DFT results

Q: What does r²SCAN give for AuGeAs2 (space group I-42d)?
A: The nearest-neighbour bond length d(Ge–As) is 2.47 angstrom and the nearest-neighbour bond length d(Au–As) is 2.51 angstrom.

Q: What does r2SCAN+rVV10 give for CsBiIn2Br6 (space group R3)?
A: The nearest-neighbour bond length d(Bi–Br) is 2.82 angstrom, the nearest-neighbour bond length d(In–Br) is 3.06 angstrom and the nearest-neighbour bond length d(Cs–Br) is 3.62 angstrom.

Q: What does r²SCAN give for Mg₃ZrCo₈ (space group R3m)?
A: The NN Co–Co separation is 2.41 angstrom, the nearest-neighbour bond length d(Mg–Co) is 2.78 angstrom and the nearest-neighbour bond length d(Zr–Co) is 2.84 angstrom.

Q: What does r²SCAN give for LiGaSi (space group F-43m)?
A: The nearest-neighbour bond length d(Ga–Si) is 2.52 angstrom and the nearest-neighbour bond length d(Li–Ga) is 2.52 angstrom.

Q: What does r2SCAN+rVV10 give for Rb₂AgYbCl₆ (space group Fm3̄m)?
A: The nearest-neighbour bond length d(Yb–Cl) is 2.58 angstrom, the nearest-neighbour bond length d(Ag–Cl) is 2.65 angstrom and the nearest-neighbour bond length d(Rb–Cl) is 3.70 angstrom.

Task: estimate the r2SCAN+U+rVV10 result for KCu₂PdBr₈ (space group P1̄).
Answer: nearest-neighbour bond length d(Cu–Br) 2.34 angstrom, nearest-neighbour bond length d(Pd–Br) 2.53 angstrom and nearest-neighbour bond length d(K–Br) 3.28 angstrom

Q: What does r2SCAN+U give for Fe(H₂PO₄)₃ (space group R3̄c)?
A: The nearest-neighbour bond length d(H–O) is 0.97 angstrom, the nearest-neighbour bond length d(P–O) is 1.51 angstrom and the nearest-neighbour bond length d(Fe–O) is 2.02 angstrom.

Q: What does r²SCAN give for HfZr₂TaN (space group P4/mmm)?
A: The nearest-neighbour bond length d(Hf–N) is 2.20 angstrom, the nearest-neighbour bond length d(Zr–N) is 2.26 angstrom and the nearest-neighbour bond length d(Zr–Ta) is 3.15 angstrom.

Task: estimate the r²SCAN result for ScCmGe2O7 (space group C2).
Answer: nearest-neighbour bond length d(Ge–O) 1.74 angstrom, nearest-neighbour bond length d(Sc–O) 2.07 angstrom and minimum Cm–O interatomic distance 2.30 angstrom

Task: estimate the r2SCAN+rVV10 result for BaAsH (space group P2₁/m).
Answer: nearest-neighbour bond length d(As–H) 1.54 angstrom and nearest-neighbour bond length d(Ba–H) 2.88 angstrom

Task: estimate the r²SCAN result for PbAsO₂F (space group Cmcm).
Answer: nearest-neighbour bond length d(As–O) 1.90 angstrom, nearest-neighbour bond length d(Pb–O) 2.57 angstrom and nearest-neighbour bond length d(Pb–F) 2.73 angstrom

Q: What does r²SCAN give for TiTa₃V₈ (space group P3m1)?
A: The NN V–V separation is 2.47 angstrom, the nearest-neighbour bond length d(Ta–V) is 2.89 angstrom and the nearest-neighbour bond length d(Ti–V) is 2.89 angstrom.

Task: estimate the r²SCAN result for CsSO₃Cl (space group P2₁/c).
Answer: nearest-neighbour bond length d(S–O) 1.44 angstrom, nearest-neighbour bond length d(S–Cl) 2.15 angstrom and nearest-neighbour bond length d(Cs–O) 3.14 angstrom

Q: What does r²SCAN give for Ta2Nb3Ru2 (space group C2/m)?
A: The nearest-neighbour bond length d(Ta–Ru) is 2.73 angstrom, the nearest-neighbour bond length d(Nb–Ru) is 2.78 angstrom and the NN Nb–Nb separation is 2.79 angstrom.

Q: What does r2SCAN+rVV10 give for C8H16N2O2S2 (space group P21/c)?
A: The nearest-neighbour bond length d(H–O) is 0.99 angstrom, the nearest-neighbour bond length d(H–N) is 1.02 angstrom, the nearest-neighbour bond length d(C–H) is 1.09 angstrom, the nearest-neighbour bond length d(C–N) is 1.32 angstrom and the nearest-neighbour bond length d(C–S) is 1.67 angstrom.

Q: What does r²SCAN give for SrIr₂Ga₂B (space group P4/mmm)?
A: The nearest-neighbour bond length d(Ir–B) is 2.08 angstrom, the nearest-neighbour bond length d(Ir–Ga) is 2.63 angstrom and the nearest-neighbour bond length d(Sr–B) is 2.93 angstrom.

Q: What does r²SCAN give for Sr₂BiSbO₆ (space group Pn3̄)?
A: The nearest-neighbour bond length d(Sb–O) is 1.99 angstrom, the nearest-neighbour bond length d(Bi–O) is 2.31 angstrom and the nearest-neighbour bond length d(Sr–O) is 2.52 angstrom.

Q: What does r²SCAN give for Ba₃YbNb₂O₉ (space group P3̄m1)?
A: The nearest-neighbour bond length d(Nb–O) is 1.94 angstrom, the nearest-neighbour bond length d(Yb–O) is 2.24 angstrom and the nearest-neighbour bond length d(Ba–O) is 2.92 angstrom.

Q: What does r²SCAN give for MnCuAu2 (space group P4/mmm)?
A: The nearest-neighbour bond length d(Cu–Au) is 2.69 angstrom and the nearest-neighbour bond length d(Mn–Au) is 2.75 angstrom.

Task: estimate the r²SCAN result for TiMnCu4Al2 (space group P4/mmm).
Answer: nearest-neighbour bond length d(Cu–Al) 2.58 angstrom, nearest-neighbour bond length d(Mn–Cu) 2.58 angstrom and nearest-neighbour bond length d(Ti–Cu) 2.58 angstrom

Q: What does r2SCAN+rVV10 give for MnThBr (space group P-3m1)?
A: The NN Mn–Mn separation is 2.43 angstrom, the nearest-neighbour bond length d(Mn–Th) is 3.04 angstrom and the nearest-neighbour bond length d(Th–Br) is 3.13 angstrom.

Task: estimate the r²SCAN result for YSn (space group Cmcm).
Answer: NN Sn–Sn separation 3.02 angstrom and nearest-neighbour bond length d(Y–Sn) 3.11 angstrom

Task: estimate the r²SCAN result for K₃AcOs₂O₉ (space group P3̄m1).
Answer: nearest-neighbour bond length d(Os–O) 1.86 angstrom, nearest-neighbour bond length d(Ac–O) 2.43 angstrom and nearest-neighbour bond length d(K–O) 2.81 angstrom

Task: estimate the r²SCAN result for Ca2Rh5AlSi2 (space group P4/mbm).
Answer: nearest-neighbour bond length d(Rh–Si) 2.36 angstrom, nearest-neighbour bond length d(Rh–Al) 2.68 angstrom and nearest-neighbour bond length d(Ca–Si) 2.81 angstrom

Task: estimate the r²SCAN result for Pt₂RhGe (space group P4/mmm).
Answer: NN Pt–Pt separation 2.72 angstrom and nearest-neighbour bond length d(Rh–Ge) 2.72 angstrom

Q: What does r2SCAN+rVV10 give for UBr₃F (space group C2/m)?
A: The nearest-neighbour bond length d(U–F) is 2.02 angstrom and the nearest-neighbour bond length d(U–Br) is 2.80 angstrom.

Task: estimate the r2SCAN+rVV10 result for TlScCl₄ (space group P2/c).
Answer: nearest-neighbour bond length d(Sc–Cl) 2.39 angstrom and nearest-neighbour bond length d(Tl–Cl) 3.11 angstrom

Task: estimate the r2SCAN+rVV10 result for SrYAgBr₆ (space group P3̄1c).
Answer: nearest-neighbour bond length d(Y–Br) 2.80 angstrom, nearest-neighbour bond length d(Ag–Br) 2.86 angstrom and nearest-neighbour bond length d(Sr–Br) 3.04 angstrom

Task: estimate the r²SCAN result for Ni8GaB2 (space group C2/m).
Answer: nearest-neighbour bond length d(Ni–B) 2.04 angstrom and nearest-neighbour bond length d(Ni–Ga) 2.34 angstrom

Task: estimate the r²SCAN result for Sr₃Al₂Si₄ (space group C2/m).
Answer: NN Si–Si separation 2.38 angstrom, nearest-neighbour bond length d(Al–Si) 2.44 angstrom and nearest-neighbour bond length d(Sr–Si) 3.26 angstrom

Q: What does r²SCAN give for Ag₅OF₅ (space group C2/m)?
A: The nearest-neighbour bond length d(Ag–O) is 2.20 angstrom and the nearest-neighbour bond length d(Ag–F) is 2.26 angstrom.

Q: What does r²SCAN give for Sc₂HfNb₃N₆ (space group C2/m)?
A: The nearest-neighbour bond length d(Hf–N) is 2.19 angstrom, the nearest-neighbour bond length d(Nb–N) is 2.19 angstrom and the nearest-neighbour bond length d(Sc–N) is 2.20 angstrom.